Within r2SCAN+rVV10, cubic Tl₂SnCl₆ (thallium hexachlorostannate) in #225 (remark: without LO-TO splitting) is found to have a highest optical phonon frequency at Γ of 321 cm^-1.

orthorhombic O₇SbSc₃ in #63 was studied in DFT-r2SCAN (remark: has imaginary modes; without LO-TO splitting), where its highest optical phonon frequency at Γ equals 873 cm^-1.

Within DFT-r2SCAN, alpha-trilithium borate (remark: without LO-TO splitting) is found to have a highest optical phonon frequency at Γ of 1387 cm^-1.

Within DFT-r2SCAN, monoclinic B₂F₁₀HPr in #11 (remark: has imaginary modes; without LO-TO splitting) is found to have a highest optical phonon frequency at Γ of 3289 cm^-1.

Within DFT-r2SCAN, monoclinic C₂F₃LiN₄Pr₂ in #15 (remark: without LO-TO splitting) is found to have a highest optical phonon frequency at Γ of 2096 cm^-1.

hexagonal Ca₄Cl₆O in #186 was studied in DFT-r2SCAN (remark: without LO-TO splitting), where its highest optical phonon frequency at Γ equals 427 cm^-1.

Within r2SCAN+U, CuCoO3 in R-3 (remark: without LO-TO splitting) is found to have a highest optical phonon frequency at Γ of 630 cm^-1.

Within r2SCAN+rVV10, cubic barium strontium gold antimonide BaSrAuSb in #216 (remark: without LO-TO splitting) is found to have a highest optical phonon frequency at Γ of 109 cm^-1.